Calculated properties

- orthorhombic Bi2InO5 (space group No. 62): r2SCAN In 5p electron count per atom (filled states) 0.7, centroid of the occupied In 5p PDOS (E_F = 0) -4.03 eV, O 2p electron count per atom (filled states) 4.9, centroid of the occupied O 2p PDOS (E_F = 0) -3.18 eV